| Crystal | Symmetry | Theory | Remark | Result |
|---|---|---|---|---|
| ordered Cd₀.₅Zn₀.₅Se | Cm | HSE06 + spin-orbit coupling | - | undoped conductivity σ divided by scattering time τ at 900 K 7.7e-05 ×10¹⁸ per Ω m s |
| SrSn₄Te₅ | Immm | r²SCAN + spin-orbit coupling | The undoped crystal's own electrons and holes change the coefficient by 10 μV/K or more up to 10¹⁸ per cm³ at 600 K and up to 10¹⁹ at 900 K, and the second set's often at heavier doping and lower temperature too. Those values hang on the gap, and on giving electrons and holes the same relaxation time. r2SCAN usually makes a gap too narrow. HSE06 gives these bands a gap of 0.48 eV | undoped electrical conductivity over relaxation time along the a axis at 300 K 0.0016 ×10¹⁸ per Ω m s; undoped electrical conductivity over relaxation time along the a axis at 600 K 0.13 ×10¹⁸ per Ω m s; undoped electrical conductivity over relaxation time along the a axis at 900 K 0.89 ×10¹⁸ per Ω m s; undoped electrical conductivity over relaxation time along the b axis at 300 K 0.0025 ×10¹⁸ per Ω m s; undoped electrical conductivity over relaxation time along the b axis at 600 K 0.23 ×10¹⁸ per Ω m s; undoped electrical conductivity over relaxation time along the b axis at 900 K 1.7 ×10¹⁸ per Ω m s |
| SrIn | Fdd2 | HSE06 + spin-orbit coupling | - | undoped electrical conductivity over relaxation time along the a axis at 300 K 24 ×10¹⁸ per Ω m s; undoped electrical conductivity over relaxation time along the a axis at 600 K 31 ×10¹⁸ per Ω m s; undoped electrical conductivity over relaxation time along the a axis at 900 K 40 ×10¹⁸ per Ω m s; undoped electrical conductivity over relaxation time along the b axis at 300 K 17 ×10¹⁸ per Ω m s; undoped electrical conductivity over relaxation time along the b axis at 600 K 24 ×10¹⁸ per Ω m s; undoped electrical conductivity over relaxation time along the b axis at 900 K 32 ×10¹⁸ per Ω m s |
| Hg4BeSe5 | I-4 | HSE06 + spin-orbit coupling | - | undoped conductivity σ divided by scattering time τ at 300 K 6.6e-05 ×10¹⁸ per Ω m s; undoped conductivity σ divided by scattering time τ at 600 K 0.026 ×10¹⁸ per Ω m s; undoped conductivity σ divided by scattering time τ at 900 K 0.23 ×10¹⁸ per Ω m s |
| Cu₂CdSiTeS₃ | Cm | r²SCAN + spin-orbit coupling | The undoped crystal's own electrons and holes change the coefficient by 10 μV/K or more up to 10¹⁸ per cm³ at 900 K, and the second set's often at heavier doping and lower temperature too. Those values hang on the gap, and on giving electrons and holes the same relaxation time. r2SCAN usually makes a gap too narrow. HSE06 gives these bands a gap of 1.70 eV | undoped conductivity σ divided by scattering time τ at 600 K 0.00035 ×10¹⁸ per Ω m s; undoped conductivity σ divided by scattering time τ at 900 K 0.017 ×10¹⁸ per Ω m s |
| NbAs | I4₁md | r²SCAN + spin-orbit coupling | The undoped crystal's own electrons and holes change the coefficient by 10 μV/K or more up to 10²⁰ per cm³ at 300 K, up to 10²⁰ at 600 K and up to 10²¹ at 900 K, and the second set's often at heavier doping and lower temperature too. Those values, of which some even have their sign reversed, hang on the overlap, and on giving electrons and holes the same relaxation time. r2SCAN can close a real gap. HSE06 gives these bands no gap | undoped conductivity σ divided by scattering time τ at 300 K 19 ×10¹⁸ per Ω m s; undoped conductivity σ divided by scattering time τ at 600 K 35 ×10¹⁸ per Ω m s; undoped conductivity σ divided by scattering time τ at 900 K 53 ×10¹⁸ per Ω m s |
| beta-ZrSi | Cmcm | r²SCAN + spin-orbit coupling | The undoped crystal's own electrons and holes change the coefficient by 10 μV/K or more up to 10²¹ per cm³ at 300 K, up to 10²¹ at 600 K and up to 10²¹ at 900 K, and the second set's often at heavier doping and lower temperature too. Those values, of which some even have their sign reversed, hang on the overlap, and on giving electrons and holes the same relaxation time. HSE06 gives these bands no gap | intrinsic c-axis conductivity normalised by the relaxation time τ at 300 K 300 ×10¹⁸ per Ω m s; intrinsic c-axis conductivity normalised by the relaxation time τ at 600 K 300 ×10¹⁸ per Ω m s; intrinsic c-axis conductivity normalised by the relaxation time τ at 900 K 300 ×10¹⁸ per Ω m s |
| Al₂CO | R3̄m | HSE06 + spin-orbit coupling | - | undoped electrical conductivity over relaxation time along the a axis at 900 K 0.00013 ×10¹⁸ per Ω m s; intrinsic c-axis conductivity normalised by the relaxation time τ at 900 K 0.00015 ×10¹⁸ per Ω m s |
| PtGeS | Pca2₁ | r²SCAN + spin-orbit coupling | The undoped crystal's own electrons and holes change the coefficient by 10 μV/K or more up to 10¹⁸ per cm³ at 900 K, and the second set's often at heavier doping and lower temperature too. Those values hang on the gap, and on giving electrons and holes the same relaxation time. r2SCAN usually makes a gap too narrow. HSE06 gives these bands a gap of 1.39 eV | undoped conductivity σ divided by scattering time τ at 600 K 0.00036 ×10¹⁸ per Ω m s; undoped conductivity σ divided by scattering time τ at 900 K 0.021 ×10¹⁸ per Ω m s |
| ordered HgSe₀.₂S₀.₈ | P3m1 | r²SCAN + spin-orbit coupling | The undoped crystal's own electrons and holes change the coefficient by 10 μV/K or more up to 10¹⁹ per cm³ at 300 K, up to 10²⁰ at 600 K and up to 10²⁰ at 900 K, and the second set's often at heavier doping and lower temperature too. Those values, of which some even have their sign reversed, hang on the overlap, and on giving electrons and holes the same relaxation time. r2SCAN can close a real gap. HSE06 gives these bands a gap of 0.06 eV | undoped conductivity σ divided by scattering time τ at 300 K 0.81 ×10¹⁸ per Ω m s; undoped conductivity σ divided by scattering time τ at 600 K 2.1 ×10¹⁸ per Ω m s; undoped conductivity σ divided by scattering time τ at 900 K 3.6 ×10¹⁸ per Ω m s |
| ZrI₂ | Pmn2₁ | HSE06 + spin-orbit coupling | - | undoped electrical conductivity over relaxation time along the a axis at 600 K 0.043 ×10¹⁸ per Ω m s; undoped electrical conductivity over relaxation time along the a axis at 900 K 0.68 ×10¹⁸ per Ω m s; undoped electrical conductivity over relaxation time along the b axis at 600 K 0.015 ×10¹⁸ per Ω m s; undoped electrical conductivity over relaxation time along the b axis at 900 K 0.18 ×10¹⁸ per Ω m s; intrinsic c-axis conductivity normalised by the relaxation time τ at 600 K 0.011 ×10¹⁸ per Ω m s; intrinsic c-axis conductivity normalised by the relaxation time τ at 900 K 0.12 ×10¹⁸ per Ω m s |
| BaLaAgTe₂Se | Cmcm | r²SCAN + spin-orbit coupling | - | undoped electrical conductivity over relaxation time along the a axis at 600 K 4.4e-05 ×10¹⁸ per Ω m s; undoped electrical conductivity over relaxation time along the a axis at 900 K 0.0043 ×10¹⁸ per Ω m s; undoped electrical conductivity over relaxation time along the b axis at 600 K 3.1e-05 ×10¹⁸ per Ω m s; undoped electrical conductivity over relaxation time along the b axis at 900 K 0.0030 ×10¹⁸ per Ω m s; intrinsic c-axis conductivity normalised by the relaxation time τ at 600 K 1.5e-05 ×10¹⁸ per Ω m s; intrinsic c-axis conductivity normalised by the relaxation time τ at 900 K 0.0014 ×10¹⁸ per Ω m s |